We ran r2SCAN+rVV10 on In2Zr5Te8 in C2/m and found that its formation energy is -0.8 eV per atom. When Ga-jadeite (NaGaSi2O6) is calculated with DFT-r2SCAN, the formation energy is -2.7 eV per atom. We ran r2SCAN+rVV10 on B2 thallium(I) bromide and found that its formation energy is -1.0 eV per atom. Measurements on TlBr (Pm-3m) find a formation enthalpy of -172 kJ/mol, or -0.891 eV/atom (298 K). When MgBe3S4 in I-42m, no. 121 is calculated with DFT-HSE06, the formation energy is -1.2 eV per atom. When BaPbAl4B4O14 in Amm2, no. 38 is calculated with DFT-r2SCAN, the formation energy is -2.9 eV per atom. When NiTi4O10 in I4_1/a, no. 88 is calculated with DFT-r2SCAN, the formation energy is -2.8 eV per atom. When NaLi15O8 in R3m, no. 160 is calculated with DFT-r2SCAN, the formation energy is -1.9 eV per atom. When HoErTaB6 in P-6m2 is calculated with r2SCAN+rVV10, the formation energy is -0.8 eV per atom.